Calculated properties

formula, symmetry, theory, mass that the first step gives off as I [%]
CsInI₃, Pnma, r²SCAN+rVV10, 20.2
CsScI₃, P6₃/mmc, r²SCAN+rVV10, 45.4
Ba4SbI5, Cmmm, r²SCAN+rVV10, 9.7
Mg₂ZrI₆, P3m1, r²SCAN+rVV10, 28.2
LiThI₄, P1̄, r²SCAN+rVV10, 17.0